DFT results

Within DFT (r2SCAN), tetragonal B1 La1 Pt3 in P4mm, tetragonal is found to have a mean Bader atomic volume of lanthanum of 18.1 Å³, a mean Bader atomic volume of platinum of 19.6 Å³ and a mean Bader atomic volume of boron of 7.1 Å³.
trigonal Ag2 Cl9 Hg1 Rb3 in P-3m1, trigonal was studied in r2SCAN+rVV10, where its mean Bader atomic volume of rubidium equals 28.7 Å³, its mean Bader atomic volume of silver equals 15.5 Å³, its mean Bader atomic volume of mercury equals 18.2 Å³ and its mean Bader atomic volume of chlorine equals 29.4 Å³.
monoclinic Ir1 O4 Pd1 in P2/m, monoclinic was studied in DFT (r2SCAN), where its mean Bader atomic volume of palladium equals 11.3 Å³, its mean Bader atomic volume of iridium equals 11.7 Å³ and its mean Bader atomic volume of oxygen equals 10.2 Å³.
orthorhombic Ag3 Ca2 Y1 in Cmmm, orthorhombic was studied in DFT (r2SCAN), where its mean Bader atomic volume of calcium equals 15.0 Å³, its mean Bader atomic volume of yttrium equals 17.4 Å³ and its mean Bader atomic volume of silver equals 33.2 Å³.
Within DFT (r2SCAN), monoclinic Ga6 Mg1 Zn2 in C2/c, monoclinic is found to have a mean Bader atomic volume of magnesium of 7.5 Å³, a mean Bader atomic volume of zinc of 16.4 Å³ and a mean Bader atomic volume of gallium of 20.3 Å³.
monoclinic C₁₂H₈F₂N₂ in P2₁/c, monoclinic was studied in r2SCAN+rVV10, where its mean Bader atomic volume of carbon equals 10.2 Å³, its mean Bader atomic volume of hydrogen equals 6.2 Å³, its mean Bader atomic volume of nitrogen equals 13.7 Å³ and its mean Bader atomic volume of fluorine equals 17.0 Å³.
tetragonal Au3 Pd12 Sb1 in P4/mmm, tetragonal was studied in DFT (r2SCAN), where its mean Bader atomic volume of palladium equals 15.2 Å³, its mean Bader atomic volume of gold equals 17.4 Å³ and its mean Bader atomic volume of antimony equals 16.4 Å³.
triclinic O8 Sb3 Ta1 in P1, triclinic was studied in DFT (r2SCAN), where its mean Bader atomic volume of tantalum equals 9.0 Å³, its mean Bader atomic volume of antimony equals 15.1 Å³ and its mean Bader atomic volume of oxygen equals 13.2 Å³.
La3AgO6 in P2/m was studied in DFT (r2SCAN), where its mean Bader atomic volume of silver equals 16.5 Å³, its mean Bader atomic volume of lanthanum equals 18.3 Å³ and its mean Bader atomic volume of oxygen equals 13.9 Å³.
Within DFT (r2SCAN), rhombohedral Fe8 W1 Zr3 in R3m, rhombohedral is found to have a mean Bader atomic volume of zirconium of 13.9 Å³, a mean Bader atomic volume of tungsten of 19.6 Å³ and a mean Bader atomic volume of iron of 13.9 Å³.
Within r2SCAN+rVV10, C6H5K2NaO7 in P-1 is found to have a mean Bader atomic volume of potassium of 19.6 Å³, a mean Bader atomic volume of sodium of 8.1 Å³, a mean Bader atomic volume of hydrogen of 5.1 Å³, a mean Bader atomic volume of carbon of 6.0 Å³ and a mean Bader atomic volume of oxygen of 16.6 Å³.
Within DFT (r2SCAN), orthorhombic Ba1 F7 Na1 Zr1 in Pnma, orthorhombic is found to have a mean Bader atomic volume of sodium of 8.2 Å³, a mean Bader atomic volume of barium of 22.6 Å³, a mean Bader atomic volume of zirconium of 9.6 Å³ and a mean Bader atomic volume of fluorine of 14.1 Å³.
Within r2SCAN+U, orthorhombic Ba2 Mn1 O22 Sr6 Ti7 in Cmm2, orthorhombic is found to have a mean Bader atomic volume of barium of 20.9 Å³, a mean Bader atomic volume of strontium of 16.0 Å³, a mean Bader atomic volume of manganese of 13.6 Å³, a mean Bader atomic volume of titanium of 8.0 Å³ and a mean Bader atomic volume of oxygen of 12.8 Å³.
Within DFT (r2SCAN), rhombohedral Bi1 Li1 S1 Se1 in R3m, rhombohedral is found to have a mean Bader atomic volume of lithium of 4.1 Å³, a mean Bader atomic volume of bismuth of 22.2 Å³, a mean Bader atomic volume of selenium of 34.1 Å³ and a mean Bader atomic volume of sulfur of 31.2 Å³.
Within DFT (r2SCAN), La2Co in R-3m is found to have a mean Bader atomic volume of lanthanum of 31.6 Å³ and a mean Bader atomic volume of cobalt of 25.1 Å³.
Within r2SCAN+rVV10, tetragonal As1 B1 Se4 in I-4, tetragonal is found to have a mean Bader atomic volume of boron of 6.6 Å³, a mean Bader atomic volume of arsenic of 18.0 Å³ and a mean Bader atomic volume of selenium of 29.6 Å³.